Computed values

DFT (PBE) run on orthorhombic FePt2Ni intermetallic [Pmmm], +2.4% uniaxial strain along [001] finished: net magnetization = 1.08 μB/atom